First-principles data

- Al3PAs2 (P3m1, No. 156), under biaxial strain of -2% in the (10-10) plane: PET-OMat-S+D3(BJ) (machine-learned potential) volume 21.3 Å³ per atom
- Al2InN3 (P-3m1, No. 164): DFT-PBEsol elastic constant C33 530.4 GPa, elastic constant C44 137.8 GPa, Poisson's ratio (Hill average) 0.225, longitudinal speed of sound in a polycrystal 8.497 km/s, transverse speed of sound in a polycrystal 5.062 km/s, elastic Debye temperature 782.3 K
- ordered Hf0.5Ti0.5N (P4/mmm, No. 123), superlattice with 1/1 periodicity: DFT-PBEsol density 10.08 g/cm³, mean distance to the nearest neighbour 2.187 Å, lattice constant a 3.095 Å, lattice constant c 4.375 Å, mean distance from Hf to its 6 nearest neighbours 2.188 Å, mean distance from Ti to its 6 nearest neighbours 2.188 Å
- TiW2N3 (P-6m2): DFT (LDA) calculated band gap 0.00 eV
- CaCAs2 (R-3m, No. 166): DFT (r2SCAN) energy of formation 0.10 eV per atom
- AlWCO (P3m1), on the lattice of AlWCN: DFT (r2SCAN) mean distance to the nearest neighbour 1.926 Å, mean distance from the O site to its 4 nearest neighbours 1.940 Å
- AlB2-type vanadium diboride (P6/mmm, No. 191): DFT-PBE (remark: without LO-TO splitting) top optical phonon 914 cm⁻¹
- Al3Os2 (I4/mmm, No. 139): DFT-PBEsol resistivity times mean free path, ρλ (along c) 37.16 10⁻¹⁶ Ω m²